| compound | space group | case | functional | remark | result |
|---|---|---|---|---|---|
| (101)-oriented alpha-cristobalite SiO2 with 4.9 Q3 Si-OH surface sites per nm² | - | band of the Si-O stretch of OH bonded to Hf and Si (one mode per cell) at the reacting site after the step O-HfBr3* + H2S → O-HfBr2(SH)* + HBr (earlier: HfBr4 binds at O-H and loses Br as HBr), slab model with a cell area of 1.6 nm² | DFT-PBEsol | not checked against measurements; the product may have lower forms | per-cell infrared absorption intensity for light polarized normal to the surface 58 km/mol |
| single Fe adatom at a triangular-microfacet step edge (B step) on the (111) face of Ir | - | - | r²SCAN+rVV10 | - | nearest-neighbour distance to Ir at the foot of the step 2.44 Å; Bader charge at the foot of the step 0.73 e; Hirshfeld local magnetic moment magnitude at the bottom of the step 3.50 μ_B |
| reaction Ti(CH3)2Cp2(g) + 2/3 Si3H8(g) → TiSi2(s) + 2 CpH(g) + 1/2 C2H4(g) + 5/3 H2(g) + CH4(g) | - | - | rev-vdW-DF2 | this method missed its lab check, putting depositions too far uphill | ΔE_elec of reaction -0.46 eV; reaction free energy at 200 °C with each gas at 1 bar -2.57 eV; reaction free energy at 300 °C with each gas at 1 bar -3.00 eV; reaction free energy at 400 °C with each gas at 1 bar -3.42 eV |
| wurtzite GaN | P63mc | Li_Ga-As_N associate, lowest-energy structure taken separately for each charge | DFT-HSE06 | not checked against measurements | lowest eigenvalue of the elastic dipole tensor in charge state 0 (positive for lattice expansion) -3.6 eV; second-largest principal component of the elastic dipole tensor for charge state 0 (positive if the defect expands the lattice) 17.8 eV; highest principal component of the elastic dipole tensor, P_max (charge state 0, positive for expansion of the host) 21.4 eV |
| ordered Hf0.5Zr0.5O2 | Pc | O_i-Si_Hf associate, polar orthorhombic phase, Hf and Zr in alternate (001) planes, charge +1, spin 1/2, about C1 symmetry, nucleus: O with 1 O at 1.31 Å and 1 Si at 1.83 Å, part of the defect and with the most spin | PBEsol on HSE06 geometries | this charge is never the stable one | ¹⁷O A_iso -25.1 MHz; anisotropic part b of the ¹⁷O hyperfine interaction (A∥ = a_iso + 2b) -82.0 MHz; e²qQ/h for ¹⁷O 11.2 MHz; net spin within the atom's Voronoi cell 0.465 electrons |
| bare Cu(111) surface | - | Si atom (bonded to 3 F, and to Cu of the surface) of intact adsorbed SiF3, at a coverage of 1.14/nm² | PBEsol ΔSCF on r²SCAN+rVV10 geometries | not checked against measurements | E_B(Si 2p3/2) + Φ(adsorbate-free surface) − E_B(Si 2p3/2 of Si bonded to 4 H in gas-phase SiH4) -0.56 eV |
| V2N | P-31m | Rh migration by the vacancy mechanism, on V's site, paired with a vacancy of V | PBEsol on r²SCAN geometries | not checked against measurements | solute–vacancy binding energy (positive = attractive) 0.46 eV |
| diamond cubic Si | - | Co_i-Zn_Si associate, charge 0, spin 1/2, about Cs symmetry, nucleus: Si with 4 Si at 2.34 to 2.36 Å, 4.8 Å from the atom with the most spin | r²SCAN on HSE06 geometries | the ground state is unsure; may be spin-contaminated; the isotropic part lacks core polarization | ²⁹Si a_iso 19.8 MHz; ²⁹Si anisotropic hyperfine parameter b (with A∥ = a + 2b) 4.39 MHz |
| reaction TaI5* + H* → TaI4* + HI* on Si-terminated TaSi2(10-12) precovered with 13.8 H per nm² | - | periodic surface cell of 1.53 square nanometres | optB88-vdW//rev-vdW-DF2 | the same calculation in rev-vdW-DF2 missed its lab check on clean surfaces' barriers; the surface itself rearranges; the layer rearranges into a higher form than its reference, and a lower one may exist; the clean surface was searched harder than the layer; only an estimate, as no saddle converged; it binds differently on the clean surface; the clean surface's value is doubtful | transition-state energy relative to that on the clean surface, both referenced to the gas phase 1.05 eV |
| Sn-doped SrZrO3 perovskite (2 Sn replacing Zr per 8 f.u.) | - | one quasi-random structure, cell and atomic positions fully optimized | HSE06 on r²SCAN+rVV10 geometries | not checked against measurements | energy of formation from the perovskites, 0.75 SrZrO3 + 0.25 SrSnO3 -24.0 meV per formula unit |
| α-CaF2 | - | F_i, total magnetization (μB): 0 for q = +1, 1 for q = 0 | HISS | the spin is unsure; may be a broken-symmetry spin state; one vibration describes it poorly; the carrier changes its orbital on the way; such barriers missed their lab check, and real ones can be far lower | hole capture barrier E_b (classical, CCD, initial charge state q = 0) 0.40 eV; Marcus activation energy for hole capture by the defect in charge state 0 0.18 eV |
| fluorinated monoclinic HfO2(-111) surface (18.3 F/nm²) | - | surface Hf atom (bonded to 3 O and 5 F, and to N of the adsorbate; 1.6 Å below the adsorbate-free surface's top heavy atom) beside intact adsorbed Zr(NMe2)4, at a coverage of 0.76/nm² | r²SCAN ΔSCF on r²SCAN+rVV10 geometries | its lab check passed, but had no case like this; the surface is metastable, as it has a lower form; its calibration, in a metal, may not carry over; a bond of the surface opens; less sure, as electrons probably drifted into a level that the hole pulls down; less sure for a transition metal in a compound | Hf 4f7/2 BE (vs. E_vac of the adsorbate-free surface, one-point calibration to experiment) 24.95 eV |